DFT results

| Crystal | Symmetry | Method | Remark | Result |
|---|---|---|---|---|
| orthorhombic Ti4AuAg | #65 | r²SCAN | - | density 8.085 g/cm³; mean distance to the nearest neighbour 2.822 Å; lattice constant a 4.202 Å; lattice constant b 11.55 Å; lattice constant c 4.201 Å; mean distance from the Au site to its 12 nearest neighbours 2.905 Å |
| trigonal HfNbTiN3 | #149 | GGA-PBEsol | without LO-TO splitting | top optical phonon 593 cm-1 |